First-principles data

1. cubic boron nitride, Mg(B)-Mg(B) associate, charge -1, spin 1/2, about C2v symmetry, nucleus: B with 4 N at 1.51 to 1.58 Å, 2.95 Å from the atom with the most spin, mean of 4 alike: PBEsol on HSE06 geometries isotropic component of the boron-11 hyperfine interaction -4.03 MHz, A_dip(¹¹B) (A∥ = A_iso + 2A_dip) 0.53 MHz, ¹¹B quadrupolar coupling constant CQ -0.45 MHz, local spin population from Voronoi analysis -0.002 electrons
2. B1 magnesium monoxide, B(Mg)-H(i) associate, charge +1, spin 1/2, about Cs symmetry, nucleus: B with 3 O at 1.47 to 1.51 Å, 1 H at 1.56 Å and 3 Mg at 2.49 to 2.52 Å, part of the defect and with the most spin: HSE06 (remark: this charge is never the stable one; in a test radical the isotropic part was over 25% off the all-electron value) isotropic component of the boron-11 hyperfine interaction 343 MHz, A_dip(¹¹B) (A∥ = A_iso + 2A_dip) 32.3 MHz